Simulation summary

KAsS$_2$ (space group P$\bar{3}$m1) by BEEF-vdW => electron effective mass 0.23 m_0
Ga4TeS3H4 (space group P1) by rVV10 => electron effective mass 0.30 m_0
Cu2MgI4 (space group I-42m) by HISS => electron effective mass 0.25 m_0
Rb2CdFCl3 (space group Immm) by LDA => electron effective mass 0.45 m_0